r²SCAN on r²SCAN+rVV10 geometries run on a-Al₂O₃ (7.2 OH/nm²), surface Al atom (bonded to 5 O, and to O of the adsorbate; 2.0 Å below the adsorbate-free surface's top heavy atom) beside intact adsorbed Ti(OiPr)4, coverage 0.45 × 10¹⁴ cm⁻² (remark: one small patch, and a learned potential made the glass; the surface is metastable, as it has a lower form; a bond of the surface opens) finished: Al Bader charge (ground state) = 2.52 e, Bader charge on Al in the core-hole state, including the charge of the hole = 2.97 e
r²SCAN on r²SCAN+rVV10 geometries run on clean Al(111), surface Al atom (bonded to 9 Al, and to Cl of the adsorbate; 0.1 Å above the adsorbate-free surface's top heavy atom) beside the adsorbed product of the step BCl3 → BCl2* + Cl*, coverage 0.91 × 10¹⁴ cm⁻² (remark: the product may have lower forms) finished: Al Bader charge (ground state) = 0.44 e, Bader charge on Al in the core-hole state, including the charge of the hole = -0.84 e
r²SCAN on r²SCAN+rVV10 geometries run on AlN(10-10), with one F on each top Al and one H on each top N, surface Al atom (bonded to 3 N, and to Cl of the adsorbate; 1.5 Å below the adsorbate-free surface's top heavy atom) beside reacted SiH2Cl2 (split into ClFH2Si (with F from the slab, with no bond to the surface) and Cl (on Al)), coverage 1.08 per nm² (remark: other products may be lower) finished: Al Bader charge (ground state) = 2.40 e, Bader charge on Al in the core-hole state, including the charge of the hole = 2.67 e